DFT results

| Formula | Symmetry | System | experiment | Functional | Remark | Result |
|---|---|---|---|---|---|---|
| Fe3Ir2Ni5 | P3m1 | +3% uniaxial strain along [0001] | - | DFT-PBEsol | doubtful | magnetization M 1.04 μ_B/atom |
| GdCoPb5 | P4/mmm | +2% biaxial strain in the (001) plane | - | hybrid DFT (HSE06) | - | DOS within ~0.2 eV of E_F 0.463 states/eV per atom; spin polarization near the Fermi level -8.78 %; largest local spin magnetic moment μ_spin 7.195 μ_B; strain energy per atom 3.777 meV/atom; mean in-plane stress (negative in compression) 0.893 GPa |
| Ca6In2O | Fm-3m | - | - | r2SCAN+D3(BJ)-ATM | - | DOS within ~0.2 eV of E_F 1.004 states/eV per atom |
| RhCo4Ga5 | P4/mmm | -1% uniaxial strain along [001] | - | DFT-PBEsol | - | cell volume per atom 11.8 Å3/atom |
| 1T-HfTe₂ | - | - | - | DFT (LDA) | - | DOS within ~0.2 eV of E_F 0.315 states/eV per atom; mean Fermi velocity ⟨v_F⟩ 5.610 10⁵ m/s |
| Hf₂FeSi | I4̄m2, tetragonal | - | - | MACE-MPA-0 (machine-learned potential) | - | Hill shear modulus 56.03 GPa; Hill-averaged Young's modulus 147.7 GPa; relative energy vs. the Cmcm polymorph -14.39 meV/atom; ν (Hill average) 0.318 |
| orthorhombic BaTiO₃ | - | [001]–[010] shear strain: +1.8% | unstrained BaTiO3 (P4mm): electron mass 6.5 m_e | DFT-PBEsol | - | electron band mass 0.66 m_e |
| CrPSe₄ | C2/m, monoclinic | - | - | r2SCAN+rVV10 | - | magnetization M 0.43 μ_B/atom |
| Fe₅Si₇ | I4mm, tetragonal | (001) in-plane biaxial strain of -3% | - | DFT-PBEsol | - | cell volume per atom 12.1 Å3/atom |
| Pb₂Cd₃SnSe₆ | P3m1, trigonal | - | - | PET-OMAD-S (machine-learned potential) | - | frequency of the lowest Γ-point optical mode (negative values denote imaginary frequencies) 26.70 cm^-1 |
| Pt₄Ni₃Sn | I4/mmm, tetragonal | non-spin-polarized | - | DFT (LDA) | - | DOS within ~0.4 eV of E_F 1.374 states/eV per atom |
| C₄S₆ | P2₁/c, monoclinic | at 1.5 gigapascals | - | r2SCAN+D3(BJ) | - | m_h* (harmonic average over directions) 1.588 m_e |
| B2Al5P7 | R3m | - | - | DFT-PBEsol | - | m_h* (harmonic average over directions) 0.357 m_e |
| La2PtNi | Pmc21 | - | - | DFT (r2SCAN) | - | DOS within ~0.2 eV of E_F 0.682 states/eV per atom |
| TiNBr | R3̄m, rhombohedral | - | - | MACE-MPA-0+D3(BJ) (machine-learned potential) | - | bulk modulus 51 GPa |
| double perovskite La₂CoPtO₆ | - | ↑↓↑↓ spin stacking of (001) planes | - | DFT-PBEsol | - | magnetization M 0.00 μ_B/atom |
| PbPd₆Bi | P4/mmm, tetragonal | - | - | DFT (LDA) | doubtful: it includes the strain energy of another functional's geometry | ΔH_f -0.23 eV per atom |
| NbW3Se7Te | P3m1 | - | - | rMGGAC | - | theoretical E_g 0.00 eV |
| MgPb₃SnS₅ | R3m, rhombohedral | - | - | MACE-MPA-0 (machine-learned potential) | - | C44 35.70 GPa; ν (Hill average) 0.310; longitudinal sound velocity v_l (polycrystalline) 3.679 km s⁻¹; v_t (polycrystal) 1.931 km s⁻¹; θ_D^el 220.4 K |
| Ti₃Au₃Zn₃Al₂Ga | P1̄, triclinic | - | - | DFT (r2SCAN) | - | ΔH_f -0.40 eV per atom |
| InGa5P2As4 | Pm | - | - | hybrid DFT (HSE06) | - | cell volume per atom 22.9 Å3/atom |
| TiMoCo3Pt3 | P-4m2 | -0.75% biaxial strain in the (001) plane | - | DFT-PBEsol | - | DOS within ~0.2 eV of E_F 0.943 states/eV per atom; spin polarization near the Fermi level -40.53 %; largest local spin magnetic moment μ_spin 1.340 μ_B; strain energy per atom 1.905 meV/atom; mean in-plane stress (negative in compression) -2.979 GPa |
| CsCl-type TaRu | - | - | - | RPA@r2SCAN | - | ΔH_f -0.30 eV per atom |
| graphitic ZnO | - | - | ZnO (wurtzite, P63mc): hole mass 0.59 m_e (single value) | DFT-PBEsol | - | m_h* (harmonic average over directions) 1.075 m_e |